{"formula": "Si", "case": "(Cr(i)–B(Si)) defect complex, charge 0, spin 5/2, about C3v symmetry, nucleus: Si with 1 B at 2.07 Å and 3 Si at 2.39 Å, 4.31 Å from the atom with the most spin", "xc": "r²SCAN on HSE06 geometries", "remark": "the isotropic part lacks core polarization", "²⁹Si isotropic hf coupling (Axx + Ayy + Azz)/3 [MHz]": -4.57, "anisotropic HF interaction constant b for ²⁹Si (defined by A∥ = a + 2b) [MHz]": -0.12}